Computed values

| crystal | symmetry | theory | Ta-site bond length averaged over the 10 nearest neighbours [Å] |
|---|---|---|---|
| Ta3Si4Ge2 | C2 | r²SCAN | 2.730 |